Computed values

We ran GGA-PBEsol on Ge substituting for P in Zn2Si2PAs3 (C2) (1 in 4) and found that its substitution energy is 1.42 eV. When gallium at the sulfur position (GaS) (site 2 of 3) in ZrS$_{3}$ (zirconium trisulfide) (P2$_{1}$/m) (substituted fraction x = 1/36) is calculated with vdW-DF3-opt2 (remark: doubtful: it includes the strain energy of another functional's geometry), the substitution energy is 1.30 eV. We ran GGA-PBEsol on titanium at the gallium position (TiGa) in chalcopyrite copper gallium diselenide (substituted fraction x = 1/8) and found that its substitution energy is -0.31 eV. We ran GGA-PBEsol on zinc at the aluminum position (ZnAl) (next to 6 Al, 4 Co, 3 Ir and 1 Ni) in IrCo$_{2}$NiAl$_{4}$ (R$\bar{3}$m) (substituted fraction x = 1/16) and found that its substitution energy is 1.20 eV. When cadmium at the gold position (CdAu) in Au$_{2}$ZnGa$_{2}$ (P6$_{3}$/mmc) (substituted fraction x = 1/12) is calculated with optB88-vdW (remark: doubtful: it includes the strain energy of another functional's geometry), the substitution energy is 0.80 eV. We ran r²SCAN on Cr substituting for Ru in PdRuF6 (R-3) (1 in 4) (remark: doubtful: the run may have ended in a false, metastable or unconverged electronic or spin state) and found that its substitution energy is -4.48 eV. When tantalum at the strontium position (TaSr) in SrHgPb (Cmc2$_{1}$) (substituted fraction x = 1/8) is calculated with TM (remark: doubtful: it includes the strain energy of another functional's geometry), the substitution energy is 4.97 eV. We ran vdW-DF-cx on lead at the aluminum position (PbAl) in Hf$_{2}$ZrAl (P4/mmm) (substituted fraction x = 1/8) (remark: doubtful: it includes the strain energy of another functional's geometry) and found that its substitution energy is 0.79 eV.